HSE06 hybrid DFT gives La3In2Ga (P-3m1) (remark: without LO-TO splitting) a highest optical phonon frequency at Γ of 147 1/cm.
r2SCAN meta-GGA predicts that La3YBi4 (Cmmm) (sheared by +2.25% between the [100] and [001] axes) (remark: without LO-TO splitting) has a highest optical phonon frequency at Γ of 149 1/cm.
HSE06 hybrid DFT predicts that WNi6Zn (P4/mmm) (remark: without LO-TO splitting) has a highest optical phonon frequency at Γ of 282 1/cm.
r2SCAN meta-GGA predicts that BaMg2O3 (Immm) (+1.6% biaxial strain parallel to (100)) (remark: without LO-TO splitting) has a highest optical phonon frequency at Γ of 506 1/cm.
r2SCAN meta-GGA predicts that Co4CuAgAl2 (Cmmm) (remark: without LO-TO splitting) has a highest optical phonon frequency at Γ of 343 1/cm.
vdW-DF3-opt2 gives NaHTe (P21/m) (remark: without LO-TO splitting) a highest optical phonon frequency at Γ of 1946 1/cm.
MACE-MPA-0 (machine-learned potential) predicts that Gd3GaO (Pm-3m) (-1.2% axial strain in the [001] direction) (remark: not the ground state; without LO-TO splitting) has a highest optical phonon frequency at Γ of 363 1/cm.
r2SCAN+D3(BJ) predicts that MgMn2O8 (P-3m1) (remark: without LO-TO splitting) has a highest optical phonon frequency at Γ of 1041 1/cm.